According to HSE06 on r²SCAN+rVV10 geometries, a free-standing (-101) film of 5 cation layers cut from monoclinic (P21/c) Hf0.5Zr0.5O2 (Hf and Zr in alternate planes, bare) (remark: not checked against measurements; the k-mesh can miss a band edge) has an ionisation energy (face with the higher vacuum level) of 7.57 eV, an ionisation energy (face with the lower vacuum level) of 7.53 eV, an electron affinity (face with the higher vacuum level) of 2.15 eV, an electron affinity (face with the lower vacuum level) of 2.11 eV and a theoretical band gap (counting any surface states) of 5.4 eV.
At the r²SCAN+rVV10 level, an m-ZrO₂ (1̄11) slab in vacuum (P21/c, 5 cation layers) (in-plane lattice relaxed, with areas as cut, bare) (remark: not checked against measurements; the k-mesh can miss a band edge) shows an ionisation energy (mean of both faces) of 6.91 eV, an electron affinity (mean of both faces) of 3.01 eV and a theoretical band gap (counting any surface states) of 3.9 eV.
At the one-shot HSE06 on r²SCAN+rVV10 orbitals and geometries level, a free-standing (111) slab of cubic (Fm-3m) HfO₂ with 4 cation layers (bare, held to its symmetry) (remark: this method missed its lab check; keeps its phase only while its symmetry is held; the k-mesh can miss a band edge) shows an ionisation energy (from the bulk band edge, mean of both faces) of 7.87 eV.
At the one-shot HSE06 on r²SCAN+rVV10 orbitals and geometries level, a free-standing (0001) film of 8 cation layers cut from α (corundum, R-3c) Al2O3 (indexed on a 4.8 × 4.8 × 13.0 Å cell, with 1 HCl taken up on each face per 20 Å² cell) (remark: this method missed its lab check; sensitive to the arrangement of H; the k-mesh can miss a band edge) shows an ionisation energy (from the bulk band edge, mean of both faces) of 10.14 eV.
At the one-shot HSE06 on r²SCAN+rVV10 orbitals and geometries level, a free-standing (101) film of 4 cation layers cut from anatase (I41/amd) TiO2 (2×1 cell, with 2 × (O added as a peroxide) on each face per 39 Å² cell) (remark: not checked against measurements; the k-mesh can miss a band edge) shows an ionisation energy (mean of both faces) of 8.11 eV.
According to HSE06 on r²SCAN+rVV10 geometries, a free-standing (01-11) film of 6 cation layers cut from hexagonal (P-3m1) La2O3 (indexed on a 3.9 × 3.9 × 6.1 Å cell, in-plane lattice relaxed, with areas as cut, bare) (remark: not checked against measurements; the k-mesh can miss a band edge) has an ionisation energy (mean of both faces) of 5.76 eV, an electron affinity (mean of both faces) of 1.03 eV and a theoretical band gap (counting any surface states) of 4.7 eV.
At the r²SCAN+rVV10 level, a free-standing (110) film of 11 cation layers cut from zinc blende (F-43m) ZnO (indexed on a 4.5 × 4.5 × 4.5 Å cell, bare) (remark: not checked against measurements; the k-mesh can miss a band edge) shows an ionisation energy (mean of both faces) of 6.12 eV, an electron affinity (mean of both faces) of 4.86 eV and a theoretical band gap (counting any surface states) of 1.3 eV.
According to one-shot HSE06 on r²SCAN+rVV10 orbitals and geometries, a free-standing rutile (P42/mnm) GeO₂(110) slab with 4 cation layers (2×1 cell, with 5 H2O taken up on each face per 36 Å² cell) (remark: this method missed its lab check; some molecules are loosely bound and turn easily; sensitive to the arrangement of H; the k-mesh can miss a band edge) has an ionisation energy (from the bulk band edge, mean of both faces) of 6.43 eV.